DFT results

Compound, Case, Method, "d_Ni-O (new bond, final state) [Å]"
hydroxylated α-Al₂O₃(0001) with 15.3 bridging OH/nm², "reaction O-H* + NiCp2 → O-Ni(C5H5)* + CpH (first ligand exchange), 1.37 nm² cell", r²SCAN+rVV10, 2.02